Computed values

gaseous BCl(NH2) (name: amidochloroboron) was studied in ωB97M-V without VV10//ωB97X-D3(BJ), where its μ$_{tot}$ equals 2.61 D. Within optB88-vdW//rev-vdW-DF2, cyclo[CH$_{2}$CH$_{2}$CH$_{2}$CH$_{2}$CH$_{2}$]* → cyclo[CH$_{2}$CH$_{2}$CH$_{2}$CH$_{2}$CH]* + H* on Ru/Si-terminated CsCl-type RuSi(110) (remark: the same calculation in rev-vdW-DF2 missed its lab check) is found to have an energy barrier for the surface reaction from the adsorbed initial state of 1.14 eV and a TS energy vs. gas-phase reactant of 0.52 eV. the reaction TiCpCl3* + H* → TiCl3* + CpH* on Si-terminated C54-TiSi2(111) was studied in rev-vdW-DF2 (remark: this method missed its lab check; the path may rise further; only an estimate, as no saddle converged), where its activation barrier from reactants adsorbed at infinite separation equals 1.96 eV. B at the [1$\bar{1}$00](11$\bar{2}$2) STGB in hcp Ru (tilt axis [1$\bar{1}$00], boundary plane (11$\bar{2}$2)) (one segregated atom for every 0.95 nm² of boundary) was studied in RPBE (remark: the same calculation in r2SCAN missed its lab check), where its E$_{seg}$ at the most stable segregation site, relative to an interstitial site in bulk Ru (negative if bound) equals -1.41 eV.